ReW2Ti3Si12 [#21] by Meep, on r2SCAN -> WGP transmittance at 365 nm 58 %